1. orthorhombic InIrPdCa2 (Pmmm): r²SCAN energy measured from that of the Pmmn ordering with an unlike-pair fraction of 0% -3.202 meV/atom